Computed values

## MnFeZrGe2 (I-4m2), +2% biaxial strain in the (110) plane
CHGNet 0.3.0 (machine-learned potential) results
ΔE vs. the undeformed cell: 5.920 meV/atom
mean in-plane stress σ∥ (positive = tensile): 2.949 GPa

## Nb3Si2 (P4/mbm), -3% biaxial strain in the (110) plane, other dimensions held
DFT-r2SCAN results
mean nearest-neighbor separation: 2.482 Å
shortest Si–X distance (X in the first shell): 2.340 Å
distance from Si to its farthest first-shell neighbor: 2.636 Å

## ZnCoFe (P63/mmc)
PET-OMat-S (machine-learned potential) results
remark: without LO-TO splitting
maximum zone-center phonon frequency (no LO-TO splitting): 269 cm^-1

## Al6CuNi2Pt3 (Cmmm), -1.5% biaxial strain in the (001) plane
DFT-PBEsol results
volume: 13 A^3/atom

## C3H6N8 (P-1), at 2 GPa
r2SCAN+D3(BJ) results
remark: doubtful
mh* (harmonic average over directions): 3.221 mₑ

## Zn2Ca6N (Fm-3m), on the lattice of Ca6Mg2N
BEEF-vdW results
remark: doubtful
density of states N(E) averaged over approximately EF ± 0.2 eV: 0.830 states/eV per atom

## InZn2Sb2 (I4/mmm)
DFT-PBEsol results
formation energy: 0.1 eV/atom

## HgGaF5 (Immm)
DFT-r2SCAN results
calculated density: 5.884 g/cm³
mean nearest-neighbor separation: 1.930 Å
lattice parameter along the a axis: 3.844 Å
b lattice parameter: 6.617 Å
lattice parameter c: 8.106 Å
average Hg-site bond length (2 nearest neighbors): 2.183 Å

## CdMgRb2F6 (Fm-3m), +2% biaxial strain in the (001) plane
DFT-PBEsol results
average electron effective mass: 0.51 mₑ

## CrNi3 (Pmmm)
MACE-MPA-0 (machine-learned potential) results
remark: without LO-TO splitting
maximum zone-center phonon frequency (no LO-TO splitting): 249 cm^-1

## Ag3NiPt2 (C2/m)
rVV10 results
density of states N(E) averaged over approximately EF ± 0.2 eV: 0.625 states/eV per atom

## MoTiVS6 (P3m1), on the lattice of WTiMoS6
HSE06+D3(BJ) results
net spin moment: 0.1 μB/atom

## NiAg2Mn2O6 (R-3)
DFT-PBEsol results
remark: not the ground state
formation energy: -1.1 eV/atom

## ZnCu2AuSc4 (R-3m)
DFT (LDA) results
volume: 17 A^3/atom

## InCo2MnN (P4/mmm)
MACE-MPA-0 (machine-learned potential) results
formation energy: -0.2 eV/atom

## C2H6N4Se2 (P21/c)
PET-MAD-S 1.6+D3(BJ) (machine-learned potential) results
remark: without LO-TO splitting
maximum zone-center phonon frequency (no LO-TO splitting): 3324 cm^-1

## Zn2NbGe (P4/mmm)
DFT-PBEsol results
volume: 15 A^3/atom

## CsAgAu2Se2 (C2/m)
DFT-r2SCAN results
remark: doubtful
average electron effective mass: 0.37 mₑ

## SnTe (Pm-3m), at 8 GPa
WC results
density of states N(E) averaged over approximately EF ± 0.2 eV: 0.607 states/eV per atom
Fermi-surface average of vF: 10.13 10⁵ m/s

## Pd3Ni3V2 (Fmmm), on the lattice of V2Pd3Au3
optB88-vdW results
density of states N(E) averaged over approximately EF ± 0.2 eV: 1.573 states/eV per atom
spin polarization near the Fermi level: 89.15 %
maximum site-projected spin moment: 1.643 Bohr magnetons

## wurtzite HgSe (P63mc)
HSE12 results
calculated energy band gap: 0.2 eV
experimental value: HgSe (F-43m): band gap 0.0 eV (zero-gap material)

## corundum-type Ta2Mg4O9, -1.5% biaxial strain in the (0001) plane
DFT-PBEsol results
average electron effective mass: 1.40 mₑ

## CrMgF5 (C2/c), spins up-down-up-down
DFT-HSE06 results
net spin moment: 0.0 μB/atom

## Bi4SSeTe4 (R3m), +1% uniaxial strain along [11-20]
DFT-HSE06 results
calculated minimum direct band gap: 0.472 eV

## wurtzite ZnPo
PET-MAD-S 1.6 (machine-learned potential) results
wavenumber of the lowest-lying optical phonon at the Brillouin zone centre (negative if imaginary): 34.78 cm^-1

## NbMo3C2N2 (R-3m)
optPBE-vdW results
formation energy: -0.2 eV/atom

## WP (I41/amd)
MACE-MPA-0 (machine-learned potential) results
formation energy: -0.1 eV/atom

## ordered In0.5Al0.5Se (I-42d), at 2 GPa
DFT-r2SCAN results
average electron effective mass: 0.32 mₑ

## AlFeOsTi (F-43m), +1.2% biaxial strain in the (001) plane
WC results
net spin moment: 0.2 μB/atom

## Y2MnNi4As3 (P-4m2)
MACE-MPA-0 (machine-learned potential) results
C44: 55.61 GPa
Poisson's ratio (Voigt–Reuss–Hill average): 0.323
polycrystalline longitudinal sound velocity: 4.970 km/s
transverse wave speed cT in a polycrystalline solid: 2.540 km/s
θD from the mean sound velocity: 336.8 K

## CaH2 (Fm-3m), started as fluorite
DFT-PBEsol results
energy relative to the rutile phase: -111.8 meV/atom

## Al4CuPt2 (R-3m)
GAM results
density of states N(E) averaged over approximately EF ± 0.2 eV: 0.313 states/eV per atom